{"formula": "indium trifluoride", "sg": "R-3c, #167", "case": "r²SCAN-relaxed geometry", "xc": "evGW0", "theoretical E_g (direct) [eV]": 9.11, "observed": "band gap = 8.2 eV"}
{"formula": "manganese(II) aluminate spinel", "xc": "DFT-HSE06", "theoretical E_g (direct) [eV]": 4.61}
{"formula": "Y2Mo4O15", "sg": "P21/c, #14", "xc": "HSE06+D3", "remark": "D3 may have made this false", "theoretical E_g (direct) [eV]": 5.01}
{"formula": "TlCl", "sg": "Pm-3m", "case": "on the r2SCAN+rVV10 structure", "xc": "r²SCAN0", "theoretical E_g (direct) [eV]": 3.68, "observed": "smallest direct gap = 3.42 eV"}